Simulation summary

## Sr2SnO2Se2 [C2/m], electrons
r²SCAN+SOC results
Seebeck coefficient (1e+18 cm⁻³ doping, 600 K): -718 μV/K
Seebeck coefficient (1e+19 cm⁻³ doping, 600 K): -520 μV/K
Seebeck coefficient (1e+20 cm⁻³ doping, 600 K): -324 μV/K
Seebeck coefficient (1e+21 cm⁻³ doping, 600 K): -140 μV/K